* hafnium molybdate, neutral Va_{Mo} center in a sheet, 33 atoms/cell: DFT (PBEsol) (remark: doubtful) ionization potential 7.81 eV
* tetragonal SnGe2(101) slab (space group I41/amd, tetragonal), H-passivated thin film, t = 8.2 Å: r2SCAN+SOC ionization potential 4.48 eV
* Rb2TeBr6 (space group I4/m), (101) surface, 12.4 Å film: DFT (PBEsol) ionization potential 6.13 eV
* tetragonal Sn4CdTe5(100) slab (space group I4, tetragonal), 9.8 Å thick film: r2SCAN meta-GGA ionization potential 4.19 eV
* boron monoselenide, two-dimensional crystal: vdW-DF3-opt2 ionization potential 5.87 eV
* monoclinic ordered SnS0.2Se0.8(100) slab (space group C2/m, monoclinic), 6.0 Å thick film: r2SCAN meta-GGA ionization potential 4.97 eV
* tetragonal ordered Mg0.4Cd0.6S(100) slab (space group I-4m2, tetragonal), 6.1 Å thick film: HSE06 hybrid DFT ionization potential 6.47 eV
* hexagonal Ca3SeC3(11-20) slab (space group P-6m2, hexagonal), 4.0 Å thick film: r2SCAN+D3(BJ)-ATM ionization potential 3.11 eV
* In4GaAs4Sb (space group Cm), (010) surface, 6.5 Å film: HISS ionization potential 5.43 eV
* CsSrBr3 (space group R-3), (10-11) surface, 13.4 Å film: BLYP ionization potential 5.43 eV
* orthorhombic barium zinc oxysulfide(100) slab (space group Pca21, orthorhombic), 15.6 Å thick film: r2SCAN meta-GGA ionization potential 4.41 eV
* orthorhombic SnCdTlKTe4(010) slab (space group I222, orthorhombic), 16.8 Å thick film: vdW-DF3-opt2 ionization potential 5.66 eV